Simulation summary

Crystal  Space group  Case  Method  Remark  Result
Ca7O48PtTa16  I4/mmm, No. 139  (110) surface  r2SCAN  perhaps lowered by a distortion  surface energy 1.3 J/m²
Bi4CsGaTa9W4  Pmma, No. 51  -  r2SCAN  -  crystal density 12.66 g/cm3; decomposition energy ΔE_d (compound minus competing phases) 113 meV per atom; E_coh per atom 6.16 eV/atom; DOS at the Fermi level 0.62 per eV per atom
CsRbAl2Te4  C2/c  -  r2SCAN+rVV10  -  heat of formation -1.0 eV/atom
Au3C4Zr6  P6_3/mmc, No. 194  -  r2SCAN  -  heat of formation -0.8 eV/atom
NiPt3  P-3m1, No. 164  (0001) surface, slab: large  r2SCAN  -  ΔE_Cl* (r2SCAN) -0.52 eV
Sc2Rh3Si2  Ibam  -  r2SCAN  -  magnetization M 0.0 Bohr magnetons per atom
BeCd2O3  Cmcm, No. 63  -  HSE06  -  calculated smallest direct band-gap energy E_g,dir 1.86 eV
C12GeSi11  P3m1, No. 156  (11-20) surface  HSE06, as a correction to r2SCAN+rVV10  -  IP_HSE06 6.26 eV; HSE06 electron affinity 3.19 eV
InPtSn  F-43m, No. 216  (211) surface  r2SCAN  -  surface energy 1.0 J/m²
Sr2ScNbO6  P21/c  -  HSE06  -  calculated smallest direct band-gap energy E_g,dir 4.61 eV
Ba3Ga3Sn2SbO14  P321  -  r2SCAN  -  magnetization M 0.0 Bohr magnetons per atom
Ca2LiNZn  P4/mmm, No. 123  (111) surface  r2SCAN  -  work function 3.2 eV
Ca3Sc2Ge3O12  Ia-3d  -  r2SCAN  -  bulk modulus K 131 GPa
Al2Pt5  Ibam, No. 72  -  r2SCAN  -  average volume per atom 15 A^3/atom
Cu12Sb3AsS16  Amm2  -  r2SCAN  -  bulk modulus K 78 GPa
IrO4V  Cmcm, No. 63  -  r2SCAN+U  -  average volume per atom 12 A^3/atom